DFT results

Task: estimate the DFT-PBE result for a neutral Se-on-Ge antisite in a sheet of GeSe2 (36-atom cell, Ge-rich).
Answer: defect formation enthalpy ΔHf 0.95 eV

Q: What does PET-OMat-S (machine-learned potential) give for neutral interstitial antimony (Sbᵢ) in PtMnSb [F4̄3m] (24-atom cell, from the pure elements)?
A: The defect formation enthalpy ΔHf is 2.01 eV.

Task: estimate the PET-OMat-S (machine-learned potential) result for a neutral Pd vacancy (site 2 of 2) in MnPd2 [Pnma] (24-atom cell, Mn-rich).
Answer: defect formation enthalpy ΔHf 1.22 eV

Q: What does PET-MAD-S 1.6 (machine-learned potential) give for a neutral B vacancy (site 1 of 3) in ThTiB4 [Cmmm] (24-atom cell, from the pure elements)?
A: The defect formation enthalpy ΔHf is 2.88 eV.